* Mg₃Sc₂Fe in P4/mmm: AM05 formation energy -0.09 eV/atom
* Sn4S7Te in R3m: vdW-DF3-opt1 formation energy -0.45 eV/atom
* CaYCuZn in F4̄3m: HSE06 formation energy -0.19 eV/atom
* Ti₂PtPd in Cmmm: optB88-vdW formation energy -0.74 eV/atom